Calculated properties

crystal  space group  case  functional  remark  result
monoclinic CuSnBiSe3  P21/m, No. 11  neutral missing Sn atom (v_Sn), supercell of 24 atoms  DFT-HSE06  doubtful  net spin moment of the cell 0.000 μB
rhombohedral Sc2GaAl2N5  R3m, No. 160  neutral missing Sc atom (v_Sc) (site 2 of 2), supercell of 40 atoms  DFT-r2SCAN  doubtful: the moment doesn't fit the electron count, so bands are partly filled on this k-mesh  net spin moment of the cell 2.133 μB; largest spin moment on one atom 0.321 μB
SrB2MnO6  R-3  neutral Mn interstitial, 40-atom cell  SCAN+rVV10  -  net spin moment of the cell 19 μB; largest spin moment on one atom 4.427 μB
monoclinic AlB2N3  Pm, No. 6  neutral N self-interstitial (N_i), supercell of 48 atoms  r2SCAN+D4  -  net spin moment of the cell 1 μB; largest spin moment on one atom 0.416 μB
triclinic ZnAl2Se3Te  P1, No. 1  Cu atom occupying a Zn lattice site (Cu_Zn), on 1 of 5 sublattice sites  DFT-r2SCAN  -  net spin moment of the cell 1 μB; largest spin moment on one atom 0.266 μB
MgCdSTe  P3m1  Sb substituting for Te (site 1 of 3), 1 in 12  Hartree-Fock  doubtful: a missing or small moment may come from starting with too little spin, or none  net spin moment of the cell 0.000 μB; largest spin moment on one atom 0.000 μB
CuZn2AlS4  I-42m  Ge substituting for Al, 1 in 5  r2SCAN+rVV10  -  net spin moment of the cell 1 μB; largest spin moment on one atom 0.174 μB
cubic Ba2TiSnO6  Fm-3m, No. 225  neutral missing Ti atom (v_Ti), supercell of 40 atoms  HLE16  -  net spin moment of the cell 4.002 μB; largest spin moment on one atom 0.395 μB
monoclinic lead cobalt tungstate  C2/m, No. 12  vanadium atom occupying a W lattice site, on 1 of 4 sublattice sites  r2SCAN+rVV10  not the ground state  net spin moment of the cell 13 μB; largest spin moment on one atom 2.793 μB
rhombohedral NiHgF6  R-3, No. 148  neutral Li interstitial defect (Li_i), supercell of 32 atoms  PBEsol+SOC  -  net spin moment of the cell 1.001 μB; largest spin moment on one atom 0.242 μB; largest orbital moment on one atom, in size 0.011 μB
rhombohedral Na2MgC2O6  R-3, No. 148  B atom occupying a C lattice site (B_C), on 1 of 8 sublattice sites  DFT-PBEsol  -  net spin moment of the cell 1 μB; largest spin moment on one atom 0.225 μB
rhombohedral Ca4Sn3GeN8  R-3m, No. 166  neutral missing Ca atom (v_Ca) (site 1 of 2), supercell of 32 atoms  DFT-r2SCAN  -  net spin moment of the cell 1.969 μB; largest spin moment on one atom 0.161 μB
BaCoF6  R-3m  neutral Ba vacancy, 32-atom cell  r2SCAN+rVV10  -  net spin moment of the cell 18 μB; largest spin moment on one atom 3.233 μB
MgZrTiO5  Cmc21  Sb substituting for Ti, 1 in 6  WC  -  net spin moment of the cell 1 μB; largest spin moment on one atom 0.245 μB
cubic MgAgP  F-43m, No. 216  neutral P-on-Mg antisite defect (P_Mg), supercell of 24 atoms  r2SCAN0  doubtful  net spin moment of the cell 0.000 μB; largest spin moment on one atom 0.000 μB
monoclinic NaCu2H2Se2O10  C2/m, No. 12  neutral missing O atom (v_O) (site 2 of 4), supercell of 34 atoms  DFT-PBEsol  -  net spin moment of the cell 1.999 μB; largest spin moment on one atom 0.353 μB
orthorhombic strontium orthostannate  Pbam, No. 55  neutral missing Sn atom (v_Sn), supercell of 28 atoms  r2SCAN+rVV10  -  net spin moment of the cell 0.000 μB; largest spin moment on one atom 0.847 μB
BaZnCr2O8  R-3  neutral O vacancy (2-fold site), 36-atom cell  DFT-r2SCAN  -  net spin moment of the cell 2 μB; largest spin moment on one atom 1.483 μB
chalcopyrite AgAlS2  I-42d  Ir substituting for Al, 1 in 8  DFT-r2SCAN  -  net spin moment of the cell 2 μB; largest spin moment on one atom 0.966 μB
rhombohedral Na2LaTlI6  R3, No. 146  neutral missing I atom (v_I) (site 2 of 2), supercell of 30 atoms  DFT-PBEsol  -  net spin moment of the cell 1 μB; largest spin moment on one atom 0.192 μB
tetragonal HfZrInAl  P4mm, No. 99  Fe atom occupying an Al lattice site (Fe_Al), on 1 of 8 sublattice sites  DFT-HSE06  doubtful  net spin moment of the cell 1.169 μB
MgAl2O4  Cmcm  Fe substituting for Mg, 1 in 6  SCAN  -  net spin moment of the cell 4 μB; largest spin moment on one atom 3.631 μB
rhombohedral BaPb2I6  R-3m, No. 166  neutral missing I atom (v_I) (site 3 of 3), supercell of 36 atoms  rVV10  doubtful: the moment doesn't fit the electron count, so bands are partly filled on this k-mesh  net spin moment of the cell 0.556 μB; largest spin moment on one atom 0.038 μB
trigonal KNaTiF6  P312, No. 149  neutral Cu interstitial defect (Cu_i), supercell of 27 atoms  DFT-PBEsol  -  net spin moment of the cell 1 μB; largest spin moment on one atom 0.333 μB